First-principles data

Crystal & Symmetry & System & Functional & Cleavage energy [J/m²] \\
\hline
MoSeTe & R3m & sheet, 1 layer & LDA & 0.26 \\